Calculated properties

Compound & Space group & System & Functional & Remark & Result \\
\hline
Nb2SnS3Se3 & P3m1 & - & HLE17 & - & electronic density of states near the Fermi level (within about 0.2 eV) 0.538 states/eV per atom \\
Ba$_{2}$PtZn & Amm2 & at the lattice parameters of Sr$_{2}$PtZn & DFT (PBEsol) & - & electronic density of states near the Fermi level (within about 0.2 eV) 0.801 states/eV per atom; ⟨v$_{F}$⟩ 3.488 10⁵ m/s; intraband plasma frequency ω$_{p}$ (isotropic average) 3.583 eV; mean ρ$_{0}$ × λ over crystal directions 16.68 10⁻¹⁶ Ω m² \\
TiIrCu & Cmcm & pressure: 5 GPa & HSEsol & - & electronic density of states near the Fermi level (within about 0.2 eV) 0.179 states/eV per atom \\
TiMnNiAl & F-43m & - & OFR2 & - & electronic density of states near the Fermi level (within about 0.2 eV) 0.191 states/eV per atom; ⟨v$_{F}$⟩ 1.633 10⁵ m/s \\
LaNi2Ga & R-3m & on the lattice of LaNi2Si & DFT (PBEsol) & doubtful: the average over energy may be far from the value at the Fermi level itself, and can even change the other way & electronic density of states near the Fermi level (within about 0.2 eV) 0.717 states/eV per atom \\
TaNi$_{3}$ & Pm-3m & - & OFR2 & - & electronic density of states near the Fermi level (within about 0.2 eV) 1.946 states/eV per atom; ⟨v$_{F}$⟩ 1.382 10⁵ m/s \\
ZrWGe2Si2 & P4mm & - & WC & - & electronic density of states near the Fermi level (within about 0.2 eV) 0.302 states/eV per atom \\
LaAuZnGa$_{2}$ & I-4m2 & - & hybrid DFT (HSE06) & - & electronic density of states near the Fermi level (within about 0.2 eV) 0.295 states/eV per atom \\